{"compound": "trigonal VCrRbCl₆ (112̄0)", "space_group": "P312", "system": "thickness t = 9.3 Å", "method": "r2SCAN", "maximum atom-resolved spin moment [μB]": 3.150}
{"compound": "orthorhombic Al₆Ni₃Co₂Ru", "space_group": "Pmm2", "system": "Ga replacing Ni (next to 8 Al, 5 Ni and 1 Ru), 1 out of 6", "method": "PBEsol", "average DOS within approximately ±0.4 eV of the Fermi level [states/eV per atom]": 0.445, "spin polarization ratio near the Fermi energy [%]": -2.06, "total magnetic moment per cell [μB]": 1.304, "maximum atom-resolved spin moment [μB]": 0.432}
{"compound": "MgHgS2", "space_group": "Pmc21", "system": "(110) surface, 10.6 Å film", "method": "PBEsol+D3", "E_vac − E_VBM [eV]": 6.1}
{"compound": "rhombohedral In₂Ti₂N", "space_group": "R3̄m", "system": "neutral O in an interstitial position, 35-atom supercell, referenced to the pure elements", "method": "r2SCAN", "formation enthalpy [eV]": -2.8}
{"compound": "BaAg12", "space_group": "C2/m", "system": "neutral Ag vacancy (site 1 of 3), 26-atom cell", "method": "HISS", "average DOS within approximately ±0.4 eV of the Fermi level [states/eV per atom]": 0.234}
{"compound": "Ta2W4Mo", "space_group": "R-3m", "system": "Nb substituting for W (next to 3 Mo, 4 Ta and 7 W), 1 in 16", "method": "HSE06", "substitutional energy [eV]": 0.2}
{"compound": "tetragonal SnAg₂MgSe₄", "space_group": "I4̄", "system": "Hg replacing Ag (site 2 of 2), 1 out of 8", "method": "PET-OMAD-S (machine-learned potential)", "substitutional energy [eV]": 0.1}
{"compound": "hexagonal Fe₃VTa₂ (101̄0)", "space_group": "P6₃/mmc", "system": "thickness t = 8.4 Å", "method": "PET-OMat-S (machine-learned potential)", "γ_surf [J/m²]": 2.9}
{"compound": "tetragonal MoV₂ (110)", "space_group": "I4/mmm", "system": "thickness t = 6.4 Å", "method": "LDA", "calculated electronic band gap [eV]": 0.0}
{"compound": "monoclinic Cr₂FeSe₄ (010)", "space_group": "C2/m", "system": "thickness t = 9.0 Å", "method": "HSE12", "calculated electronic band gap [eV]": 0.9}
{"compound": "monoclinic IrCoAg₂Te₄", "space_group": "P2/m", "method": "MACE-MPA-0 (machine-learned potential)", "volume [Å^3/atom]": 26}
{"compound": "tetragonal Mo₂NbVO₁₀", "space_group": "P4mm", "system": "neutral vacancy on the Mo sublattice, 28-atom supercell, referenced to the pure elements", "method": "r2SCAN", "remark": "doubtful", "formation enthalpy [eV]": 9.0}